At the r2SCAN+SOC level, holes in tetragonal SSiTh in I4/mmm, no. 139 (remark: The undoped crystal's own electrons and holes change the coefficient by 10 μV/K or more up to 10²¹ per cm³ at 300 K, up to 10²¹ at 600 K and up to 10²¹ at 900 K, and the second set's often at heavier doping and lower temperature too. Those values hang on the overlap, and on giving electrons and holes the same relaxation time. r2SCAN can close a real gap. HSE06 gives these bands no gap) shows a Seebeck coefficient at 900 K (doping 1e+18 per cm³) of 47 μV/K, a Seebeck coefficient at 900 K (doping 1e+19 per cm³) of 47 μV/K, a Seebeck coefficient at 900 K (doping 1e+20 per cm³) of 49 μV/K and a Seebeck coefficient at 900 K (doping 1e+21 per cm³) of 44 μV/K.
At the r2SCAN+SOC level, tetragonal BaFSbZn in P4/nmm, no. 129 (remark: The undoped crystal's own electrons and holes change the coefficient by 10 μV/K or more up to 10²⁰ per cm³ at 300 K, up to 10²⁰ at 600 K and up to 10²¹ at 900 K, and the second set's often at heavier doping and lower temperature too. Those values, of which some even have their sign reversed, hang on the gap, and on giving electrons and holes the same relaxation time. r2SCAN can close a real gap) shows a undoped carriers of each sign (300 K) of 4.2e+19 per cm³, a undoped carriers of each sign (600 K) of 8.6e+19 per cm³ and a undoped carriers of each sign (900 K) of 1.3e+20 per cm³.
According to r2SCAN+U, Fe2(SO4)3 in R-3 has a vibrational free energy (50 K) of 95 meV/atom, a vibrational free energy (100 K) of 94 meV/atom, a vibrational free energy (200 K) of 86 meV/atom, a vibrational free energy (298 K) of 71 meV/atom, a vibrational free energy (600 K) of -3 meV/atom and a vibrational free energy (1000 K) of -151 meV/atom.
According to r2SCAN+rVV10, monoclinic Br₅La₂ in P2₁/m, no. 11 has a mean on site force constant (La) of 111 N/m and a mean on site force constant (Br) of 60 N/m.
At the HSE06+SOC level, tetragonal Cd₂SSe in P-4m2, no. 115 shows a undoped Seebeck coefficient with scattering by density of states (900 K) of -934 μV/K.
According to HSE06+SOC, holes in Sr2TiO3F2 in P4/nmm has a Seebeck coefficient at 600 K (doping 1e+18 per cm³) of 650 μV/K, a Seebeck coefficient at 600 K (doping 1e+19 per cm³) of 452 μV/K, a Seebeck coefficient at 600 K (doping 1e+20 per cm³) of 254 μV/K and a Seebeck coefficient at 600 K (doping 1e+21 per cm³) of 70 μV/K.
According to HSE06+SOC, electrons in UO3 in Pm-3m has a highest power factor over relaxation time (300 K) of 35 ×10¹⁰ W/(m K² s), a highest power factor over relaxation time (600 K) of 61 ×10¹⁰ W/(m K² s) and a highest power factor over relaxation time (900 K) of 75 ×10¹⁰ W/(m K² s).
At the r2SCAN level, Ba2PtTiO6 in Fm-3m (at 300 K) shows a cubic forces at classical thermal displacements percent of harmonic of 16, a four phonon percent of heat carrying phonons scattering of 4 and a tunnelling percent of conductivity of 5.
At the r2SCAN level, orthorhombic GaHo₃O₆ in Cmc2₁, no. 36 (at 300 K) shows a lattice thermal conductivity (a) of 5.6 W/(m K), a lattice thermal conductivity (b) of 4.8 W/(m K) and a lattice thermal conductivity (c) of 7.5 W/(m K).
At the r2SCAN+rVV10 and r2SCAN level, tetragonal AgIn₅S₄Se₄ in P-42m, no. 111 shows an electron Frohlich coupling of 0.568, an electron polaron binding of 14 meV, an electron polaron mass of 0.17 m_e, a hole Frohlich coupling of 1.93, a hole polaron binding of 47 meV and a hole polaron mass of 2.2 m_e.
According to r2SCAN+SOC, electrons in the conduction band of tetragonal AgLi₂Sn₂ in I4₁/amd, no. 141 (remark: The undoped crystal's own electrons and holes change the coefficient by 10 μV/K or more up to 10²¹ per cm³ at 300 K, up to 10²¹ at 600 K and up to 10²¹ at 900 K, and the second set's often at heavier doping and lower temperature too. Those values, of which some even have their sign reversed, hang on the overlap, and on giving electrons and holes the same relaxation time. r2SCAN can close a real gap) has a Seebeck coefficient at 600 K (doping 1e+18 per cm³) of 10 μV/K, a Seebeck coefficient at 600 K (doping 1e+19 per cm³) of 10 μV/K, a Seebeck coefficient at 600 K (doping 1e+20 per cm³) of 10 μV/K and a Seebeck coefficient at 600 K (doping 1e+21 per cm³) of 10 μV/K.
According to r2SCAN, LaCrS3 in Pnma has a rms displacement at 298 K (La, a) of 0.086 Å, a rms displacement at 298 K (La, b) of 0.067 Å, a rms displacement at 298 K (La, c) of 0.083 Å, a rms displacement at 298 K (Cr, a) of 0.076 Å, a rms displacement at 298 K (Cr, b) of 0.074 Å and a rms displacement at 298 K (Cr, c) of 0.072 Å.
According to r2SCAN+rVV10, trigonal BaMg₂P₂ in P-3m1, no. 164 (at 600 K) has a cubic forces at classical thermal displacements percent of harmonic of 25, a four phonon percent of heat carrying phonons scattering of 8 and a tunnelling percent of conductivity of 4.
According to r2SCAN, cubic Al₁₂Mo in Im-3, no. 204 (at 300 K) (remark: metallic, and in good metals electrons carry most of the heat; the lattice part leaves out scattering by electrons, so may be too high) has an electronic thermal conductivity by Wiedemann Franz at 300 K of 33 W/(m K), a lattice thermal conductivity of 5.4 W/(m K), an isotopically pure lattice thermal conductivity of 5.4 W/(m K), a lattice thermal conductivity in 100 nm grains of 4.1 W/(m K), a lattice thermal diffusivity of 2.4 mm²/s, an isochoric heat capacity of 2.25 MJ/(m³ K) and a heat capacity weighted anharmonic linewidth percent of frequency of 1.4.
According to r2SCAN, monoclinic AlCu₂SSe₂ in Cc, no. 9 has a rms displacement at 298 K (Se, a) of 0.097 Å, a rms displacement at 298 K (Se, b) of 0.099 Å, a rms displacement at 298 K (Se, c) of 0.100 Å, a rms displacement at 298 K (S, a) of 0.097 Å, a rms displacement at 298 K (S, b) of 0.095 Å and a rms displacement at 298 K (S, c) of 0.093 Å.
At the r2SCAN level, hexagonal CuGeSe₇Y₃ in P6₃, no. 173 shows a largest shear thickness coupling k2 of 25.2 %, a largest clamped film e31f of 1.57 C/m² and a largest harvesting figure of 12.6 GPa.
According to r2SCAN+SOC, monoclinic AsCdSbSn in Cc, no. 9 (remark: The undoped crystal's own electrons and holes change the coefficient by 10 μV/K or more up to 10¹⁹ per cm³ at 300 K, up to 10¹⁹ at 600 K and up to 10²⁰ at 900 K, and the second set's often at heavier doping and lower temperature too. Those values, of which some even have their sign reversed, hang on the gap, and on giving electrons and holes the same relaxation time. r2SCAN usually makes a gap too narrow. HSE06 gives these bands a gap of 0.09 eV) has a undoped Seebeck coefficient with scattering by density of states (300 K) of -111 μV/K, a undoped Seebeck coefficient with scattering by density of states (600 K) of -69 μV/K and a undoped Seebeck coefficient with scattering by density of states (900 K) of -52 μV/K.
According to r2SCAN+rVV10, AgP3Se6 in C2 (remark: without LO-TO splitting) has a top optical phonon of 487 cm-1.
At the r2SCAN+rVV10 level, orthorhombic C₄H₈ClLiO₂ in P2₁2₁2₁, no. 19 shows a highest phonon frequency of 3117 cm-1, a mean phonon frequency of 1164 cm-1, a Debye temperature of the mean phonon frequency of 2233 K, a widest phonon gap of 1502 cm-1, a zero point energy of 216.5 meV/atom and an isochoric specific heat at 298 K of 1.13 J/(g K).
At the r2SCAN and r2SCAN+rVV10 level, cubic Cs₃O₃Sb in P2₁3, no. 198 (remark: signs depend on the cell's orientation) shows a Pockels coefficient (r41) of -0.10 pm/V.
According to r2SCAN and r2SCAN+rVV10, hexagonal CdClHO in P6₃mc, no. 186 has a largest Pockels coefficient of 5.78 pm/V, a largest n3r of 33.8 pm/V and a largest n3r over the permittivity along the field of 5.66 pm/V.
According to r2SCAN, orthorhombic ErLaO₃ in Pnma, no. 62 has a strongest infrared line of 322 cm-1, a strongest infrared line's intensity of 747 km/mol, a total infrared intensity of 4597 km/mol and a highest polar longitudinal frequency of 603 cm-1.
At the r2SCAN+rVV10 level, SbP2O6F in C2/c shows a nearest neighbours (P–O) of 1.47 Å, a nearest neighbours (Sb–O) of 2.03 Å and a nearest neighbours (Sb–F) of 2.21 Å.
At the r2SCAN+U level, monoclinic Ga₂MnMoO₆ in C2/c, no. 15 (at 600 K) shows a median free path (heat carriers) of 36 nm, a median speed (heat carriers) of 3.2 km/s and a median lifetime (heat carriers) of 9.3 ps.
According to r2SCAN, trigonal Ba₃N₄O₉Si₆ in P3, no. 143 has a vibrational free energy (50 K) of 90 meV/atom, a vibrational free energy (100 K) of 88 meV/atom, a vibrational free energy (200 K) of 80 meV/atom, a vibrational free energy (298 K) of 65 meV/atom, a vibrational free energy (600 K) of -11 meV/atom and a vibrational free energy (1000 K) of -163 meV/atom.
According to r2SCAN+rVV10, trigonal Sc₂Te₃ in P-31c, no. 163 (at 600 K) has a frequency below which heat is carried in 100 nm grains (50%) of 43 cm-1 and a frequency below which heat is carried in 100 nm grains (90%) of 90 cm-1.
At the r2SCAN+rVV10 level, haydeeite (Cl₂Cu₃H₆MgO₆) shows an energy of formation of -1.2 eV/atom.
According to r2SCAN+SOC, orthorhombic Bi₂S₂Se in Immm, no. 71 (remark: The undoped crystal's own electrons and holes change the coefficient by 10 μV/K or more up to 10¹⁹ per cm³ at 600 K and up to 10²⁰ at 900 K, and the second set's often at heavier doping and lower temperature too. Those values, of which some even have their sign reversed, hang on the gap, and on giving electrons and holes the same relaxation time. r2SCAN usually makes a gap too narrow. HSE06 gives these bands a gap of 0.41 eV) has a undoped conductivity over relaxation time (300 K) of 0.0050 ×10¹⁸ per Ω m s, a undoped conductivity over relaxation time (600 K) of 0.36 ×10¹⁸ per Ω m s and a undoped conductivity over relaxation time (900 K) of 2.0 ×10¹⁸ per Ω m s.
According to r2SCAN+U, CuFeAsO6 in C2/c (at 600 K) has a median speed (heat carriers along the best direction) of 3.0 km/s and a median lifetime (heat carriers along the best direction) of 3.8 ps.
At the r2SCAN+SOC level, Cu2InGaS4 in I-42m (remark: The undoped crystal's own electrons and holes change the coefficient by 10 μV/K or more up to 10¹⁸ per cm³ at 600 K and up to 10¹⁹ at 900 K, and the second set's often at heavier doping and lower temperature too. Those values, of which some even have their sign reversed, hang on the gap, and on giving electrons and holes the same relaxation time. r2SCAN usually makes a gap too narrow. HSE06 gives these bands a gap of 1.42 eV) shows a undoped conductivity over relaxation time (a, 300 K) of 2.4e-05 ×10¹⁸ per Ω m s, a undoped conductivity over relaxation time (a, 600 K) of 0.020 ×10¹⁸ per Ω m s, a undoped conductivity over relaxation time (a, 900 K) of 0.24 ×10¹⁸ per Ω m s, a undoped conductivity over relaxation time (c, 300 K) of 2.2e-05 ×10¹⁸ per Ω m s, a undoped conductivity over relaxation time (c, 600 K) of 0.018 ×10¹⁸ per Ω m s and a undoped conductivity over relaxation time (c, 900 K) of 0.22 ×10¹⁸ per Ω m s.
At the r2SCAN+SOC level, electrons in the conduction band of monoclinic AgGa₄InTe₈ in C2, no. 5 (remark: The undoped crystal's own electrons and holes change the coefficient by 10 μV/K or more up to 10¹⁸ per cm³ at 600 K and up to 10¹⁹ at 900 K, and the second set's often at heavier doping and lower temperature too. Those values hang on the gap, and on giving electrons and holes the same relaxation time. r2SCAN usually makes a gap too narrow. HSE06 gives these bands a gap of 0.75 eV) shows a Seebeck coefficient at 300 K (doping 1e+18 per cm³) of -315 μV/K, a Seebeck coefficient at 300 K (doping 1e+19 per cm³) of -154 μV/K and a Seebeck coefficient at 300 K (doping 1e+20 per cm³) of -51 μV/K.
According to HSE06+SOC, holes in tetragonal AsO₅Ta in P4/n, no. 85 has a Seebeck coefficient at 600 K (doping 1e+18 per cm³) of 852 μV/K, a Seebeck coefficient at 600 K (doping 1e+19 per cm³) of 654 μV/K, a Seebeck coefficient at 600 K (doping 1e+20 per cm³) of 456 μV/K and a Seebeck coefficient at 600 K (doping 1e+21 per cm³) of 259 μV/K.